Computed values

Calculations on LaCu4Ga6 [P-6m2] with DFT-r2SCAN yield a mean Bader atomic volume of lanthanum of 22.0 Å3, a mean Bader atomic volume of copper of 14.5 Å3 and a mean Bader atomic volume of gallium of 16.0 Å3.
Calculations on Sr2TiMoO6 [C2/m] with r²SCAN+U yield a mean Bader atomic volume of strontium of 15.7 Å3, a mean Bader atomic volume of titanium of 6.7 Å3, a mean Bader atomic volume of molybdenum of 10.1 Å3 and a mean Bader atomic volume of oxygen of 12.6 Å3.
Calculations on La6FeNi2 [P2_1/c] with DFT-r2SCAN yield a mean Bader atomic volume of lanthanum of 30.3 Å3, a mean Bader atomic volume of iron of 22.4 Å3 and a mean Bader atomic volume of nickel of 27.4 Å3.
Calculations on Ni2Pt5Zn [Pbam] with DFT-r2SCAN yield a mean Bader atomic volume of nickel of 10.1 Å3, a mean Bader atomic volume of platinum of 16.4 Å3 and a mean Bader atomic volume of zinc of 9.8 Å3.
With DFT-r2SCAN, we obtain for TaNb14W [Cmmm] a mean Bader atomic volume of tantalum of 18.6 Å3, a mean Bader atomic volume of niobium of 17.6 Å3 and a mean Bader atomic volume of tungsten of 21.4 Å3.
With r²SCAN+U, we obtain for NaPu4Cl10 [I4/m] a mean Bader atomic volume of sodium of 10.0 Å3, a mean Bader atomic volume of plutonium of 22.8 Å3 and a mean Bader atomic volume of chlorine of 29.7 Å3.
Calculations on AgCo2Se4 [Fd-3m] with DFT-r2SCAN yield a mean Bader atomic volume of silver of 21.7 Å3, a mean Bader atomic volume of cobalt of 10.6 Å3 and a mean Bader atomic volume of selenium of 22.7 Å3.
With DFT-r2SCAN, we obtain for Ca3Zn2In [P4/mmm] a mean Bader atomic volume of calcium of 15.5 Å3, a mean Bader atomic volume of zinc of 33.6 Å3 and a mean Bader atomic volume of indium of 40.4 Å3.
Calculations on La4IrS3 [Cmmm] with r²SCAN+rVV10 yield a mean Bader atomic volume of lanthanum of 22.2 Å3, a mean Bader atomic volume of iridium of 33.1 Å3 and a mean Bader atomic volume of sulfur of 28.6 Å3.
Calculations on Fe3Cr2P6TeO24 [R3] with r²SCAN+U yield a mean Bader atomic volume of iron of 8.3 Å3, a mean Bader atomic volume of chromium of 8.7 Å3, a mean Bader atomic volume of phosphorus of 2.8 Å3, a mean Bader atomic volume of tellurium of 14.6 Å3 and a mean Bader atomic volume of oxygen of 14.5 Å3.
Calculations on Mn3Pd4Ge [I4/mmm] with DFT-r2SCAN yield a mean Bader atomic volume of manganese of 11.3 Å3, a mean Bader atomic volume of palladium of 17.4 Å3 and a mean Bader atomic volume of germanium of 14.8 Å3.
Calculations on FeVF6 [R-3] with r²SCAN+U yield a mean Bader atomic volume of iron of 7.3 Å3, a mean Bader atomic volume of vanadium of 7.6 Å3 and a mean Bader atomic volume of fluorine of 14.2 Å3.
With r²SCAN+U+rVV10, we obtain for InCrI6 [C2] a mean Bader atomic volume of indium of 17.4 Å3, a mean Bader atomic volume of chromium of 11.7 Å3 and a mean Bader atomic volume of iodine of 44.4 Å3.
With r²SCAN+U, we obtain for Ba4YbMn3O12 [R-3m] a mean Bader atomic volume of barium of 22.2 Å3, a mean Bader atomic volume of ytterbium of 11.1 Å3, a mean Bader atomic volume of manganese of 6.5 Å3 and a mean Bader atomic volume of oxygen of 12.8 Å3.
Calculations on Rh6Ir2Pt [C2/m] with DFT-r2SCAN yield a mean Bader atomic volume of rhodium of 13.4 Å3, a mean Bader atomic volume of iridium of 14.9 Å3 and a mean Bader atomic volume of platinum of 15.8 Å3.
With DFT-r2SCAN, we obtain for Li3Bi2NpSe6 [C2/m] a mean Bader atomic volume of lithium of 4.2 Å3, a mean Bader atomic volume of bismuth of 23.2 Å3, a mean Bader atomic volume of neptunium of 22.0 Å3 and a mean Bader atomic volume of selenium of 35.5 Å3.
Calculations on Ca3Gd4O9 [R3] with DFT-r2SCAN yield a mean Bader atomic volume of calcium of 13.0 Å3, a mean Bader atomic volume of gadolinium of 15.1 Å3 and a mean Bader atomic volume of oxygen of 16.8 Å3.
Calculations on Pt6Cu2In [P4_2/mnm] with DFT-r2SCAN yield a mean Bader atomic volume of platinum of 16.7 Å3, a mean Bader atomic volume of copper of 10.6 Å3 and a mean Bader atomic volume of indium of 13.0 Å3.
With DFT-r2SCAN, we obtain for NdMg2Ni9 [R-3m] a mean Bader atomic volume of neodymium of 17.1 Å3, a mean Bader atomic volume of magnesium of 5.8 Å3 and a mean Bader atomic volume of nickel of 14.5 Å3.
Calculations on C8H20BiCuI5N [P-1] with r²SCAN+rVV10 yield a mean Bader atomic volume of nitrogen of 7.2 Å3, a mean Bader atomic volume of hydrogen of 6.3 Å3, a mean Bader atomic volume of bismuth of 24.9 Å3, a mean Bader atomic volume of copper of 16.0 Å3, a mean Bader atomic volume of carbon of 8.8 Å3 and a mean Bader atomic volume of iodine of 48.0 Å3.
Calculations on SrPd3Ga5 [Cmcm] with DFT-r2SCAN yield a mean Bader atomic volume of strontium of 20.3 Å3, a mean Bader atomic volume of palladium of 22.6 Å3 and a mean Bader atomic volume of gallium of 16.4 Å3.
Calculations on Sc2TiAl9 [P4/mmm] with DFT-r2SCAN yield a mean Bader atomic volume of scandium of 11.4 Å3, a mean Bader atomic volume of titanium of 12.3 Å3 and a mean Bader atomic volume of aluminum of 18.1 Å3.
Calculations on Mg2SbS [R-3m] with DFT-r2SCAN yield a mean Bader atomic volume of magnesium of 6.2 Å3, a mean Bader atomic volume of antimony of 40.8 Å3 and a mean Bader atomic volume of sulfur of 31.6 Å3.
With DFT-r2SCAN, we obtain for ordered NiGa0.5Al1.5 [P-4m2] a mean Bader atomic volume of nickel of 24.2 Å3, a mean Bader atomic volume of gallium of 16.5 Å3 and a mean Bader atomic volume of aluminum of 8.1 Å3.